Simulation summary

| Formula | Case | Functional | Remark | Result |
|---|---|---|---|---|
| a C dangling bond (backed by three Si) near the interface of nitrided SiO2 on 4H-SiC(11-20) | 0.7 Å into the 4H-SiC from interface 2, total charge 0, reaction: C• + H2 → C-H + H | RPBE | one path at one site in one model; the same calculation in HSE06 missed its lab check | Ea,fwd 0.63 eV; activation energy of the reverse reaction 0.39 eV; reaction energy 0.24 eV |
| C dangling bond back-bonded to three Si atoms near the Al₂O₃/4H-SiC(0001) interface | 1.0 Å into the 4H-SiC from interface 2, the C face, (000-1), of 4H-SiC against Al2O3, total charge 0, reaction: C-H → bare C + H in a nearby bond | HISS | one path at one site in one model; the bonds that change differ from those named; the same calculation in HSE06 missed its lab check | Ea,fwd 3.30 eV |
| Si dangling bond back-bonded to two Si and one O near the Al₂O₃/Si(001) interface | 0.6 Å into the Si from interface 1, the upper (001) face of Si against Al2O3, total charge 0, reaction: Si-H → H in one of that atom's back bonds | HSE06 | one path at one site in one model; this method missed its lab check | Ea,fwd 2.06 eV; activation energy of the reverse reaction 0.08 eV; reaction energy 1.98 eV |
| an O vacancy near the interface of amorphous HfO2 on amorphous InGa3Zn2O8 | 0.7 Å into the amorphous InGa3Zn2O8 from interface 2, total charge +2, reaction: H in the O vacancy + H on a nearby anion → the vacancy + H2 | HISS | one path at one site in one model; the reactants have a lower arrangement; the start differs between HSE06 and r2SCAN; not checked against measurements | Ea,fwd 0.93 eV; reaction energy 0.72 eV |
| O vacancy near the interface of nitrided SiO2 on Si(001) | 0.2 Å into the amorphous SiO2 from interface 1, total charge 0, reaction: Si-Si + H2 → Si-H + H-Si | r²SCAN | one path at one site in one model; an end point may not be fully relaxed; not checked against measurements | Ea,fwd 1.46 eV; activation energy of the reverse reaction 1.80 eV; reaction energy -0.34 eV |
| an O vacancy near the interface of monoclinic HfO2(001) on amorphous SiO2 | 6.0 Å into the amorphous SiO2 from interface 1, total charge +1, reaction: Si-H-Si → Si-Si + H on a nearby anion | HISS | one path at one site in one model; not checked against measurements | Ea,fwd 2.25 eV; activation energy of the reverse reaction 1.55 eV; reaction energy 0.71 eV |
| defect-free O site near the all-amorphous interface of SiO₂ on InGaZnO₄ | 0.3 Å into the amorphous SiO2 from interface 1, total charge +1, reaction: O-H → H on another O, sought towards the channel's middle | r²SCAN | one path at one site in one model; not checked against measurements | Ea,fwd 0.43 eV; activation energy of the reverse reaction 0.91 eV; reaction energy -0.48 eV |
| Si2=N• dangling bond near the Si₃N₄/polar Al₀.₂₅Ga₀.₇₅N interfaces | 2.7 Å into the amorphous Si3N4 from interface 1, the metal face, (0001), of Al0.25Ga0.75N against Si3N4, total charge 0, reaction: N• + H2 → N-H + H | r²SCAN | one path at one site in one model; the released atom ends up bonded, not free; not checked against measurements | Ea,fwd 0.19 eV; activation energy of the reverse reaction 1.68 eV; reaction energy -1.50 eV |
| O vacancy near the amorphous Al₂O₃/amorphous InGaZn₄O₇ interface | 2.1 Å into the amorphous Al2O3 from interface 2, total charge +2, reaction: H in the O vacancy + H on a nearby anion → the vacancy + H2 | HISS | one path at one site in one model; not checked against measurements | Ea,fwd 1.37 eV |
| near-interface Si dangling bond with two Si and one O back-bonds at SiO₂ on Si-strained Si₀.₇₅Ge₀.₂₅(001) | 0.7 Å into the Si0.75Ge0.25 from interface 2, total charge 0, reaction: Si-H + H′2 → Si-H′ + HH′ | r²SCAN | one path at one site in one model; the same calculation in HSE06 missed its lab check | Ea,fwd 1.48 eV |
| oxygen monovacancy in the near-interface region of HfO₂/SiO₂ on (001) Si₀.₇₅Ge₀.₂₅ under Si-matched in-plane strain | 0.3 Å into the Si0.75Ge0.25 from interface 1, the upper (001) face of Si0.75Ge0.25 against SiO2, total charge 0, reaction: Si-Si + H2O → Si-OH + H-Si | HISS | one path at one site in one model; not checked against measurements | Ea,fwd 3.52 eV; activation energy of the reverse reaction 1.91 eV; reaction energy 1.61 eV |
| V_O near the Al₂O₃/GaN(0001) interface | 1.1 Å into the amorphous Al2O3 from interface 2, the N face, (000-1), of GaN against Al2O3, total charge +1, reaction: H in the O vacancy → the vacancy + H on a nearby anion | HISS | one path at one site in one model; not checked against measurements | Ea,fwd 2.41 eV; activation energy of the reverse reaction 1.09 eV; reaction energy 1.32 eV |
| a Si dangling bond (backed by three N) near the interface of Si3N4 on the polar faces of GaN | 5.1 Å into the amorphous Si3N4 from interface 2, the N face, (000-1), of GaN against Si3N4, total charge 0, reaction: Si-H + HF → Si-F + H2 | r²SCAN | one path at one site in one model; not checked against measurements | Ea,fwd 1.69 eV; activation energy of the reverse reaction 0.70 eV; reaction energy 1.00 eV |
| Ga DB (As_2O back-bonded) near Al₂O₃/In₀.₅Ga₀.₅As(001) with cation termination | 0.5 Å into the In0.5Ga0.5As from interface 1, the upper cation-terminated (001) face of In0.5Ga0.5As against Al2O3, total charge 0, reaction: Ga• + H2 → Ga-H + H | RPBE | one path at one site in one model; the released atom ends up bonded, not free; not checked against measurements | Ea,fwd 0.92 eV |
| Ge DB backed by three Ge atoms near the Ge(001)/GeO₂ interface | 0.9 Å into the Ge from interface 1, total charge 0, reaction: Ge• + H2 → Ge-H + H | r2SCAN+rVV10 | one path at one site in one model; not checked against measurements | Ea,fwd 1.46 eV |
| DB_As (back bonds to 2 Ga + 1 Al) near the Al₂O₃/GaAs interface on the As-terminated (001) face of GaAs | 1.0 Å into the GaAs from interface 2, the lower As-terminated (001) face of GaAs against Al2O3, total charge 0, reaction: As• + H2O → As-OH + H | LC-ωPBE | one path at one site in one model; the released atom ends up bonded, not free; an end point may not be fully relaxed; more than one step, with one saddle converged; the path dips below its start; the reactants have a lower arrangement; not checked against measurements | Ea,fwd 1.07 eV |
| dangling bond of N3≡Ga• type near the SiO₂ interface with both polar faces of GaN | 0.7 Å into the GaN from interface 1, the Ga face, (0001), of GaN against SiO2, total charge 0, reaction: among the atoms of Ga• + HCl, a step that breaks O-H and forms Ga-Cl | LC-ωPBE | one path at one site in one model; a more direct path may be much lower; an end point may not be fully relaxed; no saddle lies above both ends; not checked against measurements | Ea,fwd 1.00 eV |
| O vacancy near the amorphous Al₂O₃/amorphous InGaZnO₄ interface | 1.4 Å into the amorphous Al2O3 from interface 2, total charge 0, reaction: the O vacancy + H2 → 2 H on its cations | r²SCAN | one path at one site in one model; not checked against measurements | Ea,fwd 1.29 eV; activation energy of the reverse reaction 1.96 eV; reaction energy -0.68 eV |
| regular In-O bond near the a-HfO₂/a-In₂O₃ interface | 0.5 Å into the amorphous In2O3 from interface 1, total charge 0, reaction: among the atoms of In-O + H2, a step that breaks In-O, In-O, In-O, In-O, In-O, In-O and H-H and forms In-O, In-O, In-O, In-H, In-H, In-O, In-O, In-O and O-H | RPBE | one path at one site in one model; a more direct path may be much lower; not checked against measurements | Ea,fwd 0.89 eV; activation energy of the reverse reaction 1.21 eV |
| Si DB (Si2O≡Si•) near the Si(001)/nitrided SiO₂/HfO₂ interface | 0.4 Å into the Si from interface 4, the lower (001) face of Si against SiO2, total charge 0, reaction: Si• + H2 → Si-H + H | HISS | one path at one site in one model; the released atom ends up bonded, not free; more than one step, with one saddle converged; the same calculation in HSE06 missed its lab check | Ea,fwd 0.97 eV |
| O vacancy near the amorphous HfO₂/amorphous InGaZn₄O₇ interface | 0.6 Å into the amorphous InGaZn4O7 from interface 1, total charge +1, reaction: H in the O vacancy → the vacancy + H on a nearby anion | HSE06 | one path at one site in one model; not checked against measurements | Ea,fwd 0.96 eV; activation energy of the reverse reaction 0.13 eV; reaction energy 0.83 eV |
| a regular O atom near the interface of amorphous HfO2 on amorphous In3GaZn2O8 | 1.2 Å into the amorphous HfO2 from interface 2, total charge +1, reaction: O-H → H on another O, sought towards the channel's middle | r²SCAN | one path at one site in one model; not checked against measurements | Ea,fwd 0.27 eV; activation energy of the reverse reaction 0.06 eV; reaction energy 0.21 eV |
| O vacancy near the amorphous HfO₂/amorphous InGaZnO₄ interface | 1.0 Å into the amorphous InGaZnO4 from interface 1, total charge +1, reaction: H in the O vacancy → the vacancy + H on a nearby anion | HSE06 | one path at one site in one model; may include a change elsewhere in the stack; not checked against measurements | Ea,fwd 0.63 eV |
| an O vacancy near the interface of Al2O3 on Ge(001) | 0.4 Å into the amorphous Al2O3 from interface 1, the upper (001) face of Ge against Al2O3, total charge 0, reaction: among the atoms of the O vacancy + H2, a step that breaks Ge-H, Ge-H and Al-O and forms Ge-H, Ge-H, Ge-O, O-Al, Al-O and Al-H | RPBE | one path at one site in one model; a more direct path may be much lower; not checked against measurements | Ea,fwd 0.75 eV; activation energy of the reverse reaction 0.60 eV |